Q: What does DFT (r2SCAN) give for Hf2V3Ir intermetallic [R-3m, No. 166]?
A: The Ir-site V_zz is -4.64 ×10²¹ V/m², the EFG asymmetry parameter η at the Ir site is 0.00, the unsigned quadrupole coupling constant (QCC) of Ir is 91.5 MHz and the maximum iridium nuclear quadrupole resonance (NQR) frequency is 45.7 MHz.

Q: What does DFT (r2SCAN) give for CoIrPt intermetallic [I4mm, No. 107]?
A: The Co-site V_zz is -2.86 ×10²¹ V/m², the unsigned quadrupole coupling constant (QCC) of Co is 29.0 MHz, the maximum cobalt nuclear quadrupole resonance (NQR) frequency is 6.22 MHz, the Ir-site V_zz is 4.57 ×10²¹ V/m² and the EFG asymmetry parameter η at the Ir site is 0.00.

Task: estimate the DFT (r2SCAN) result for Ni3Pd2Pt intermetallic [P-1, No. 2].
Answer: Pt-site V_zz -2.65 ×10²¹ V/m² and EFG asymmetry parameter η at the Pt site 0.46

Q: What does DFT (r2SCAN) give for Sc4RhIr intermetallic [C2/c, No. 15]?
A: The Ir-site V_zz is 13.6 ×10²¹ V/m², the EFG asymmetry parameter η at the Ir site is 0.57, the unsigned quadrupole coupling constant (QCC) of Ir is 268 MHz and the maximum iridium nuclear quadrupole resonance (NQR) frequency is 141 MHz.

Task: estimate the DFT (r2SCAN) result for the scandium platinum antimonide Sc6PtSb2 [P-62m, No. 189].
Answer: Pt-site V_zz 25.5 ×10²¹ V/m², EFG asymmetry parameter η at the Pt site 0.00, unsigned quadrupole coupling constant (QCC) of Sb 7.00 MHz and maximum antimony nuclear quadrupole resonance (NQR) frequency 2.10 MHz

Q: What does DFT (r2SCAN) give for YPt2Si2 [Fmmm]?
A: The Pt-site V_zz is 7.94 ×10²¹ V/m², the EFG asymmetry parameter η at the Pt site is 0.43, the Si-site V_zz is -0.62 ×10²¹ V/m² and the EFG asymmetry parameter η at the Si site is 0.70.

Q: What does DFT (r2SCAN) give for RhIr2Pt intermetallic [R3m, No. 160]?
A: The Rh-site V_zz is -0.46 ×10²¹ V/m², the Pt-site V_zz is 2.76 ×10²¹ V/m² and the EFG asymmetry parameter η at the Pt site is 0.00.

Q: What does DFT (r2SCAN) give for cobalt mercury tetraselenocyanate [I-4, No. 82]?
A: The Hg-site V_zz is 3.36 ×10²¹ V/m², the EFG asymmetry parameter η at the Hg site is 0.00, the unsigned quadrupole coupling constant (QCC) of Hg is 31.4 MHz and the maximum mercury nuclear quadrupole resonance (NQR) frequency is 15.7 MHz.

Q: What does r2SCAN+rVV10 give for BaAu2SiTe4 [I-42m, No. 121]?
A: The Au-site V_zz is 20.8 ×10²¹ V/m² and the EFG asymmetry parameter η at the Au site is 0.00.

Q: What does r2SCAN+rVV10 give for the strontium mercury bromide SrHgBr4 [I41/a, No. 88]?
A: The Hg-site V_zz is 9.97 ×10²¹ V/m² and the EFG asymmetry parameter η at the Hg site is 0.00.

Task: estimate the DFT (r2SCAN) result for NiIr2 intermetallic [P-3m1, No. 164].
Answer: Ni-site V_zz 0.47 ×10²¹ V/m², unsigned quadrupole coupling constant (QCC) of Ni 1.86 MHz, maximum nickel nuclear quadrupole resonance (NQR) frequency 0.928 MHz, Ir-site V_zz 2.26 ×10²¹ V/m² and EFG asymmetry parameter η at the Ir site 0.00

Q: What does DFT (r2SCAN) give for SrIr2GeAs [I4mm, No. 107]?
A: The Ir-site V_zz is 5.92 ×10²¹ V/m² and the EFG asymmetry parameter η at the Ir site is 0.26.

Task: estimate the DFT (r2SCAN) result for the ytterbium platinum silicide YbPtSi [Pnma, No. 62].
Answer: Pt-site V_zz 19.1 ×10²¹ V/m² and EFG asymmetry parameter η at the Pt site 0.25

Task: estimate the DFT (r2SCAN) result for LaMgIrIn3 intermetallic [Pmma, No. 51].
Answer: La-site V_zz -7.78 ×10²¹ V/m²

Task: estimate the DFT (r2SCAN) result for the scandium iridium germanide Sc2Ir3Ge [R-3m, No. 166].
Answer: Ir-site V_zz -24.0 ×10²¹ V/m² and EFG asymmetry parameter η at the Ir site 0.99

Task: estimate the r2SCAN+rVV10 result for K3Ce3PuS8 [R-3m].
Answer: K-site V_zz -1.34 ×10²¹ V/m², EFG asymmetry parameter η at the K site 0.30, unsigned quadrupole coupling constant (QCC) of K 1.96 MHz and maximum potassium nuclear quadrupole resonance (NQR) frequency 0.993 MHz